First-principles data

- RuSi in Pm-3m, in biaxial tension in (111), equal strains in the plane, free along its normal: r²SCAN initial slope of the equibiaxial stress–strain curve 332 GPa